Computed values

crystal  system  method  remark  result
dissociative electron attachment to gas-phase CHF2Cl yielding CHF2⁻ + Cl  -  r2SCAN-D4//ωB97X-D3(BJ)  not checked against measurements  thermochemical threshold energy at 0 K 3.08 eV
gaseous Ru(NH2)⁺  quintet, cation of: amidoruthenium  ωB97X-D3(BJ)  -  Ru-N distance 1.898 Å
polar Pca2₁ phase of HfO2 with 3.12 cat.% Mg and compensating vacancies on 1.56% of O sites  (111) film at +3% biaxial strain, one quasi-random Hf31MgO63 cell  r2SCAN+rVV10  -  density 9.952 g/cm³; effective polar phonon frequency 266 cm-1
reaction SiN(C(CH3)(NCH3))(CH3)* → Me-amd* + Si* on Si-terminated IrSi(011) (axes b < a < c)  Me-amd: N,N'-dimethylacetamidinate  harmonic transition-state theory on RPBE//rev-vdW-DF2  -  log10 of the forward rate constant in s⁻¹ (200 °C) 0.5; log10 of the forward rate constant in s⁻¹ (300 °C) 2.7; log10 of the forward rate constant in s⁻¹ (400 °C) 4.2; log10 of the backward rate constant in s⁻¹ (300 °C, per site at unit coverages) 6.1
surface reaction Si2H6(ads) + Cl(ads) → SiH3SiH2(ads) + HCl(ads) on Mo(110) bearing 5.3 preadsorbed Cl per nm²  1.12 nm² cell  optB88-vdW//rev-vdW-DF2  not checked against measurements; an adsorbate has partly split; it may split as it lands; the layer rearranges into a higher form than its reference, and a lower one may exist; an adsorbed state may be short-lived  reaction energy (each species adsorbed separately) 2.01 eV
clean Ru(0001) surface versus an a-Al2O3 surface with 7.2 OH groups per nm²  initial uptake of tetrakis(dimethylamido)titanium with no inhibitor, precursor at 10 Pa  transition-state theory on rev-vdW-DF2//r2SCAN+rVV10 (no better than guessing on published processes)  this method missed its lab check on sticking probabilities; first steps on ideal surfaces, not a film's selectivity; one patch of a glass that a learned potential made; the slab has a lower form; this approach missed its lab check on selectivity; uptake on Ru(0001) may be too high  log10 of the uptake rate on Ru(0001) over that on Al2O3 (150 °C) 0.2
reaction SiHCH3* → SiCH3* + H* on Si-terminated ZrSi2(021) (axes c < a < b)  -  harmonic transition-state theory on rev-vdW-DF2  this method missed its lab check on barriers  log10 of the forward rate constant in s⁻¹ (200 °C) 10.9; log10 of the forward rate constant in s⁻¹ (300 °C) 11.4; log10 of the forward rate constant in s⁻¹ (400 °C) 11.7; log10 of the backward rate constant in s⁻¹ (300 °C, per site at unit coverages) 7.1
halite-structured Al0.67Sc0.33N with a cation-site Zn occupancy of 18.8% and compensating nitrogen vacancies making up 6.25% of the N sublattice  stress-free, one quasi-random Al23Sc16Zn9N45 cell  HSE06 on r2SCAN+rVV10 geometries  this method missed its lab check  calculated band gap (counting any defect levels) 1.88 eV
F_N defect in a freestanding h-BN monolayer  -  dielectric-dependent range-separated hybrid r2SCAN  such values missed their lab check  transition level above valence band (+2/+1) 1.18 eV; transition level relative to the vacuum level (+2/+1) -6.67 eV; transition level above valence band (+1/0) 1.31 eV; transition level relative to the vacuum level (+1/0) -6.54 eV; transition level above valence band (0/-1) 6.73 eV; transition level relative to the vacuum level (0/-1) -1.11 eV
a-HfO2 with a surface OH coverage of 6.7 per nm²  reaction O-H* + Hf(NEtMe)4 → O-Hf(NEtMe)3* + HNEtMe (Hf(NEtMe)4 = tetrakis(ethylmethylamido)hafnium) at a full inhibitor layer of acetylacetone (enol) (bound by Hacac + OH* → C5H7O2* + H2O; 3.3 per nm²), less one molecule per cell,, 1.19 nm² cell  r2SCAN+rVV10  not checked against measurements; crowded by its periodic images; one patch of a glass that a learned potential made  activation barrier (from the adsorbed state) 1.56 eV
SiH3N(C(CH3)(NCH(CH3)2))(CH(CH3)2) adsorbate on the (0001) face of cobalt  -  rev-vdW-DF2  some starts fell apart, so it may be short-lived  longest C-C bond length within the adsorbate 1.53 Å; longest C-N bond length within the adsorbate 1.49 Å; N-Si bond length within the adsorbate 1.76 Å; Si-H bond length within the adsorbate 1.49 Å
substitutional F on the O site in amorphous In-Zn-O (In:Zn = 1:2)  -  HISS  a learned potential made the glass; not checked against measurements  standard deviation over sites of the reaction energy of filling the O vacancy (from ½F2, charge +2 when empty and +1 when filled, Fermi level at the conduction band minimum) 0.74 eV